DFT results

| compound | space group | system | method | remark | result |
|---|---|---|---|---|---|
| 3C-carborundum | F-43m | N_{i} center, spin magnetic moments of 1 and 0 μB in charge states +2 and +1, respectively | HISS | the spin is unsure; such values missed their lab check | emission width at 0 K (electron capture at charge +2) 0.52 eV |
| amorphous In-Ga-Zn oxide (In:Ga:Zn = 5:1:6) | - | In atom (neighbours O at 2.05, 2.08, 2.12, 2.18 and 2.21 Å; nearest metal In at 3.03 Å; 2.67 Å from the defect) at interstitial H (charge +1; as a hydroxyl; nearest metals In at 2.6 Å, In at 2.7 Å, In at 2.7 Å, Zn at 2.9 Å and Ga at 2.9 Å) | LAK ΔSCF on r2SCAN geometries | not checked against measurements; a learned potential made the glass; includes a lasting rearrangement of the glass; without the cell's charged background, about 0.2 eV higher per unit of positive charge | core-level In 3d binding-energy shift (relative to its element's mean in the defect-free film) -0.06 eV |
| vapor-phase conversion of Rh(CH2CHCH2)(CO)2 into RhH(CH2CHCH2)(SH)(CO)2 via H2S oxidative addition | - | - | r2SCAN-D4//ωB97X-D3(BJ) | the same calculation in ωB97M-V missed its lab check on activation energies | activation enthalpy at 298 K (from separated reactants, singlet path) 46.7 kJ/mol |
| amorphous In-Zn-O with In:Zn = 1:1 | - | O atom (bonded to 3 In; 3.32 Å from the defect) at an O vacancy (charge 0; the missing O was bonded to 4 In; nearest metals In at 1.4 Å, In at 2.0 Å, In at 2.4 Å, In at 2.5 Å and Zn at 3.3 Å) | DFT-r2SCAN | not checked against measurements; a learned potential made the glass; with the core hole its sign may differ | initial-state O 1s binding-energy shift (relative to its element's mean in the defect-free film) -0.08 eV; initial-state O 1s binding-energy shift (relative to the same atom without the defect) 0.15 eV |
| uncovered (111) face of aluminum | - | Cl atom (in AlCl2; bonded to Al, and to Al of the surface) of the adsorbed product of the step AlCl3 → AlCl2* + Cl*, 0.91 nm⁻² coverage | RPBE ΔSCF on r2SCAN+rVV10 geometries | not checked against measurements; the product may have lower forms | core-level Cl 2p3/2 binding-energy shift (relative to Cl bonded to Al in gaseous AlCl3, after adding the adsorbate-free surface's work function) -3.26 eV |
| hydroxylated monoclinic ZrO2(-111), with 4.5 bridging OH per nm² | - | reaction O-H* + Zr(OtBu)4 → O-Zr(OtBu)3* + tBuOH (first ligand exchange), 1.33 nm² cell | transition-state theory on HSE06-D3(BJ)//r2SCAN+rVV10 | r2SCAN+rVV10 missed its lab check on barriers; the products lie above the transition state | log10 of the rate constant of crossing the barrier in s⁻¹ (from the adsorbed state, 100 °C) 2.6; log10 of the rate constant of crossing the barrier in s⁻¹ (from the adsorbed state, 200 °C) 4.7; log10 of the rate constant of crossing the barrier in s⁻¹ (from the adsorbed state, 300 °C) 6.0; log10 of the rate constant of crossing the barrier in s⁻¹ (from the adsorbed state, 400 °C) 7.0 |
| Ru2Al3 | I4/mmm | vacancy-mediated migration of Si, Si substituting for Ru together with an Ru vacancy as the initial state, whose lowest-energy solute-vacancy complex places Si on an Al site | RPBE on r2SCAN geometries | the same calculation in r2SCAN missed its lab check; may not be converged with the cell's size; an upper bound | activation energy of diffusion at a fixed vacancy concentration 1.86 eV |
| formation of [Rh(NH3)4(H2O)2]³⁺ from [Rh(NH3)3(H2O)3]³⁺ and NH3 in water with loss of H2O | - | - | ωB97M-V/C-PCM//B3LYP-D4 with no outer waters | the same calculation in ωB97M-V/SMD missed its lab check | log10 of the binding constant at 25 °C 12.0 |
| W2C | P-31m | Pt on W's site, rich limits set by the pure elements or spontaneous vacancies, ignoring other compounds | optB86b-vdW on r2SCAN geometries | not checked against measurements | solution energy (W-rich, Pt from bulk Pt) 1.37 eV; solution energy (C-rich, Pt from bulk Pt) 1.29 eV |
| amorphous In-Ga-O with In:Ga = 2:1 | - | Ga atom (bonded to 5 O; 3.31 Å from the defect) at interstitial H (charge -1; as H on metal; nearest metals Ga at 1.7 Å, In at 2.2 Å, In at 2.8 Å, Ga at 2.9 Å and Ga at 3.1 Å) | LAK on r2SCAN geometries | such values missed their lab check; a learned potential made the glass; the structure isn't a minimum in HSE06; usually not the lowest form at this charge | quadrupole coupling C_Q of ⁷¹Ga -15.5 MHz |
| H at an interstitial site in amorphous In-Ga-Zn oxide (In:Ga:Zn = 3:2:1 at. ratio) | - | 174-atom cell, configuration 3 | HSE06 + transition-state theory with r2SCAN prefactors | a learned potential made the glass; the activation energy is too high, to judge by measurements | log10 of the diffusivity's Arrhenius prefactor in cm²/s (charge +1, 100 to 400 °C) -0.2 |
| α-aluminum(III) oxide | - | Hf_{Al}–O_{i} pair, charge 0, spin 1/2, about C1 symmetry, nucleus: Hf with 7 O at 2.00 to 2.21 Å, part of the defect, 3.8 Å from the atom with the most spin | r2SCAN on HSE06 geometries | this charge is never the stable one | net spin on the atom (in its Voronoi cell) 0.018 electrons |
| polar orthorhombic (Pca21) Hf0.5Zr0.5O2 with Ce on 12.5% of the cation sites | - | (001) film at 0% biaxial strain, one quasi-random Hf14Zr14Ce4O64 cell, uniform polarization reversal through the tetragonal structure | r2SCAN+rVV10 | - | volume per cation site (at the transition state) 34.50 Å³; calculated band gap (at the transition state) 2.50 eV |
| Pca2₁ Hf0.5Zr0.5O2 with 6.25% Sn on the cation sites | - | biaxially strained (0%) (001) film, single Hf15Zr15Sn2O64 SQS, coherent polarization reversal, O-crossing path through Pbcm (cation planes traversed) | r2SCAN+rVV10 | - | mean travel of the anions relative to the cations 0.706 Å; effective charge of an anion over its travel -2.04 e |
| HfO2 | Pca21 | Sc on Hf's site next to Zr on Hf's site, charge 0, spin 1/2, about C1 symmetry, nucleus: Sc with 7 O at 2.11 to 2.30 Å, part of the defect, 2.16 Å from the atom with the most spin | DD-PBE0 on HSE06 geometries | not checked against measurements; the electron may be partly the host's own | quadrupole coupling eQVzz/h of ⁴⁵Sc 9.31 MHz |
| an O dangling bond (backed by two Hf) with added H near the interface of amorphous HfO2 on monolayer WS2 | - | 1.2 Å into the amorphous HfO2 from interface 2 | HISS | one site in one model; shallow levels aren't counted; a lower structure may be missing | stable charge across the gap of monolayer WS2 0.00 e |